First-principles data

At the r2SCAN meta-GGA level, the (11-2) surface of Au3Pd7 (C2/m) shows a work function φ of 5.29 eV.

According to r2SCAN meta-GGA, the (11-20) surface of Co2Fe2Ge (R-3m) has a work function φ of 4.77 eV.

At the r2SCAN+rVV10 level, the (112) surface of NiLaAs2 (P4/nmm) (spin polarisation off) shows a work function φ of 3.57 eV.

At the r2SCAN meta-GGA level, the (10-10) surface of Zn3Ni2Ca (P6/mmm) (spin polarisation off) shows a work function φ of 3.90 eV.

At the r2SCAN+rVV10 level, the (001) surface of Y2SiSe (I41/amd) shows a work function φ of 3.88 eV.

At the r2SCAN+rVV10 level, the (011) surface of BiTeSe4 (P2/m) shows a work function φ of 5.09 eV.

According to r2SCAN meta-GGA, the (001) surface of Y3GeSe2 (Immm) has a work function φ of 2.52 eV.

At the r2SCAN meta-GGA level, the (113) surface of Ir8Fe3 (C2/m) shows a work function φ of 5.22 eV.

According to r2SCAN meta-GGA, the (110) surface of InRhNiMn (F-43m) has a work function φ of 4.51 eV.

At the r2SCAN meta-GGA level, the (101) surface of ZnFe (P4/mmm) shows a work function φ of 4.71 eV.

According to r2SCAN meta-GGA, the (211) surface of In2CdNd (P4/mmm) has a work function φ of 3.52 eV.

At the r2SCAN meta-GGA level, the (11-1) surface of TiLa2N3 (C2/c) shows a work function φ of 2.55 eV.

According to r2SCAN meta-GGA, the (103) surface of Ti2HfC3 (Immm) has a work function φ of 4.39 eV.

At the r2SCAN meta-GGA level, the (12-32) surface of Al3NiZr2 (R-3m) shows a work function φ of 3.90 eV.

According to r2SCAN meta-GGA, the (010) surface of NiMg6 (P-1) (spin polarisation off) has a work function φ of 3.57 eV.

According to r2SCAN meta-GGA, the (001) surface of ZrHfSb (Pnma) has a work function φ of 3.93 eV.